First-principles data

Si4SeS3 (P-1) / the single-layer tool (HSE06, on r2SCAN+D4's structure) / band gap of a free layer in HSE06 2.06 eV
Ge$_{4}$Te$_{3}$Se (P$\bar{1}$) / the single-layer tool (HSE06, on r2SCAN+D4's structure) / band gap of a free layer in HSE06 1.25 eV